β-Si3N4(0001) with 6.0 NH2 and 6.0 NH per nm², band of the rock of CH3 bonded to Si (mixed with the antisymmetric Si-C stretch of CH3 bonded to Si; the 3rd highest in wavenumber of 3 such; one mode per cell) at the reacting site after the step N-H* + SiMe2(NMe2)2 → N-SiMe2(NMe2)* + HNMe2, 1.5 nm² cell
functional: PBEsol
remark: not checked against measurements; the product may have lower forms
infrared intensity (per cell, field normal to the surface): 0.0 km/mol